First-principles data

With r²SCAN+rVV10, we obtain for cubic Ga$_4$Mn (Im-3m, no. 229) (+1% (001) biaxial strain) a V/N of 17.3 Å³/atom.